DFT results

- unimolecular gas-phase decomposition of C2F5CH2OH to CF3CF2CH2 + OH, parent molecule: 2,2,3,3,3-pentafluoro-1-propanol: r²SCAN-D4//ωB97X-D3(BJ) (remark: not checked against measurements) D_0 3.70 eV
- bare TiN (100) substrate, Mo atom (bonded to 6 C) of intact adsorbed Mo(CO)6, at a coverage of 0.86/nm²: r²SCAN ΔSCF on r²SCAN+rVV10 geometries (remark: its lab check passed, but had no case like this; its calibration, in a metal, may not carry over; less sure for a transition metal in a compound) Fermi-referenced Mo 3d5/2 XPS binding energy calibrated to a single measured peak 228.78 eV
- a free-standing (110) film of 8 cation layers cut from polar orthorhombic (Pca21) ZrO2, polar axis c, with 1 HF taken up on each face per 37 Å² cell: r²SCAN+rVV10 (remark: not checked against measurements) effective coordination number (ECoN) of cation layer 1, counted from the surface (average of the two surfaces) 5.9, effective coordination number (ECoN) of cation layer 2, counted from the surface (average of the two surfaces) 6.5, effective coordination number (ECoN) of cation layer 3, counted from the surface (average of the two surfaces) 6.75, effective coordination number (ECoN) of cation layer 4, counted from the surface (average of the two surfaces) 6.7
- ferroelectric orthorhombic HfO2, oxygen divacancy, charge +1, spin 1/2, on the O site with 3 Hf at a mean 2.10 Å and the O site with 4 Hf at a mean 2.18 Å, about C1 symmetry, nucleus: Hf with 6 O at 2.03 to 2.20 Å, 5.12 Å from the atom with the most spin: HSE06 (remark: the electron may be partly the host's own) integrated spin magnetization in the atom's Voronoi volume 0.028 electrons, p contribution to the site's PAW-sphere spin magnetisation 0.001 electrons, d-projected spin magnetization within the atom's PAW sphere 0.009 electrons
- pair of neutral Rh and Sb atoms in vacuum, energies in the center-of-mass system, collision at zero impact parameter, lowest state found: scalar-relativistic LDA (remark: not checked against measurements) distance of closest approach r_0 at E = 1 eV 1.813 Å, distance of closest approach r_0 at E = 3 eV 1.757 Å, distance of closest approach r_0 at E = 10 eV 1.635 Å, distance of closest approach r_0 at E = 30 eV 1.458 Å, distance of closest approach r_0 at E = 100 eV 1.210 Å, distance of closest approach r_0 at E = 300 eV 0.961 Å
- amorphous In-Ga-Zn-O (In:Ga:Zn = 5:1:6), In atom (bonded to 6 O at 2.10 to 2.29 Å), quenched structure 4, no defects: HSE06 on r²SCAN geometries (remark: such values missed their lab check, which had only other elements; a learned potential made the glass) ¹¹⁵In nuclear quadrupole coupling constant (C_Q) 144 MHz
- Ru(0001) bearing 4.0 terrace F per nm², etch step *RuOF2 + *F → RuOF3(g) (the Ru is an adatom, and takes F from the terrace), 1.01 nm² slab cell: r²SCAN+rVV10 (remark: not checked against measurements; other bonds change too) ΔE_rxn (to adsorbed products) 0.10 eV
- Co(CO)3(NO) adsorbed on Si-terminated CoSi2(111) precovered with 2.7 O per nm², 1.12 nm² cell: rev-vdW-DF2 (remark: the surface itself rearranges) net QTAIM charge on the adsorbate -0.01 e, work-function difference between the surface with and without the adsorbate -0.19 eV, highest harmonic vibrational frequency of the adsorbate 2068 1/cm
- gaseous AlCl2(OMe), name: dichloro(methoxo)aluminium: binary-encounter-Bethe (BEB) theory on Hartree-Fock orbitals with an ωB97M-V threshold (remark: not checked against measurements) maximum total electron ionization cross section σ_max 12.8 Å², energy of the electron-impact ionisation cross-section maximum 74 eV
- Si(111), with one H on each top Si atom, etch step (*Si)SiF3 + H2O(g) → *SiH + SiF3(OH)(g) (H2O breaking the last Si-Si back bond), 1.15 nm² cell: HSE06-D3(BJ)//r²SCAN+rVV10 (remark: r2SCAN+rVV10 missed its lab check on barriers) E_a from the adsorbed state 1.59 eV, E_TS relative to the separated reactants 1.41 eV, reverse activation energy from the adsorbed products 2.35 eV, max_(i<j) (E_j − E_i) along the reaction path, including desorption 1.59 eV
- near-interface N dangling bond with three Ga back bonds for SiO2 on polar-oriented Al0.25Ga0.75N, distance from interface 2 1.1 Å, within Al0.25Ga0.75N, (000-1) N-face in contact with SiO2: HSE06 (remark: one site in one model; the defect moves or rebonds away from this site; not converged with the cell's size; this method failed its lab check on Si and SiC) thermodynamic charge-state transition energy (+1/0) from the valence band top of Al0.25Ga0.75N 1.69 eV, CTL (+1/0) depth below the Al0.25Ga0.75N CBM 2.03 eV, thermodynamic transition level ε(+1/0) relative to the valence band maximum of amorphous SiO2 2.57 eV, thermodynamic transition level (+1/0), energy below the conduction band minimum of amorphous SiO2 4.90 eV
- hexagonal La2O3 [P-3m1, #164], Cl-for-O substitution, substitutional site 1a, first coordination shell 6 × La and 6 × O, average site-to-neighbour distance 2.94 Å: DD-RSH-CAM (remark: this charge state isn't settled) shortest Cl–La bond length, q = -1 2.90 Å, off-centre displacement of the Cl atom at charge -1 0.00 Å